C11H8Cl2N2OS (P-1) by r2SCAN+rVV10 → electron effective mass me* at 10° to [1−10] 3.8 m₀, conduction-band effective mass at 5° from the c axis 11 m₀, electron effective mass me* at 13° to [110] 19 m₀
MgTi11O20 (Pm) by r2SCAN+U → electron effective mass me* at 6° to [101] 9.9 m₀, electron effective mass along b 35 m₀
Pb2TiF8 (C2/m) by r²SCAN → electron effective mass me* at 24° to [101] 5.2 m₀, electron effective mass along b 15 m₀
SrPb4S5 (Immm) by r2SCAN+rVV10 → electron effective mass along b 0.27 m₀, electron effective mass along a 0.32 m₀, me*[001] 1.6 m₀
Cs4CeF7 (C2/m) by r2SCAN+U → electron effective mass along b 3.9 m₀, electron effective mass in a direction tilted 2 degrees from the perpendicular to the ab plane 45 m₀, conduction-band effective mass at 2° from the a axis 50 m₀
CH7N7O4 (P-1) by r2SCAN+rVV10 → electron effective mass me* at 7° to [110] 2.0 m₀, electron effective mass me* at 6° to [1−10] 20 m₀
BaAc2NpN5 (Immm) by r²SCAN → me*[001] 5.5 m₀, electron effective mass along a 7.2 m₀, electron effective mass along b 12 m₀
Sr2DyMoO6 (P21/c) by r2SCAN+U → electron effective mass along b 0.68 m₀, electron effective mass along a 0.75 m₀, me* (⊥ ab) 10 m₀
vaterite CaCO3 (C2/c) by r²SCAN → electron effective mass in a direction tilted 15 degrees from the perpendicular to the ab plane 2.0 m₀, electron effective mass along b 2.1 m₀, conduction-band effective mass at 15° from the a axis 3.1 m₀
RaPuBr6 (R-3) by r2SCAN+rVV10 → electron eff. mass (ab plane) 20 m₀, me*[001] 8.3 m₀
NaAuBr4·2H2O (Pnma) by r2SCAN+rVV10 → electron effective mass along a 0.44 m₀, me*[001] 0.58 m₀, electron effective mass along b 18 m₀
K3Er2SbTe6 (C2/m) by r2SCAN+rVV10 → electron effective mass in a direction tilted 8 degrees from the perpendicular to the ab plane 1.0 m₀, conduction-band effective mass at 8° from the a axis 1.7 m₀, electron effective mass along b 3.1 m₀
Sr3UN4 (P2/c) by r²SCAN → conduction-band effective mass at 10° from the c axis 6.8 m₀, electron mass in a direction 10° away from the perpendicular to the b–c plane 8.8 m₀, electron effective mass along b 13 m₀
CsSm2CuS4 (Cmcm) by r2SCAN+rVV10 → electron effective mass along a 0.30 m₀, electron effective mass along b 0.98 m₀, me*[001] 1.8 m₀
C6H18AsCl2NSi2 (P-1) by r2SCAN+rVV10 → me* along [110] 1.3 m₀
Ca3FeCl8 (C222) by r2SCAN+U+rVV10 → electron effective mass along b 17 m₀, electron effective mass along a 32 m₀
germanium oxide (Ama2) by r²SCAN → electron effective mass along a 0.49 m₀, electron effective mass along b 0.49 m₀, me*[001] 0.53 m₀
SrInBi (P3m1) by r2SCAN+rVV10 → electron eff. mass (ab plane) 0.23 m₀, me*[001] 0.35 m₀
C6H4F2O (P212121) by r2SCAN+rVV10 → electron effective mass along a 3.9 m₀, electron effective mass along b 4.9 m₀, me*[001] 6.4 m₀
Na2AgScF6 (R3) by r²SCAN → electron eff. mass (ab plane) 0.67 m₀, me*[001] 0.68 m₀
Ag2CuBr4 (I-42m) by r2SCAN+rVV10 → electron eff. mass (ab plane) 7.7 m₀, me*[001] 21 m₀
Li4PdSnO6 (C2) by r²SCAN → electron effective mass me* at 7° to [101] 1.1 m₀, electron effective mass along b 3.1 m₀, electron effective mass me* at 6° to [10−1] 8.5 m₀
CrVO2Br2 (Pmm2) by r2SCAN+U+rVV10 → electron effective mass along a 2.1 m₀, electron effective mass along b 6.1 m₀, me*[001] 18 m₀
Cu2GaBS4 (I-4) by r²SCAN → electron eff. mass (ab plane) 0.40 m₀, me*[001] 0.54 m₀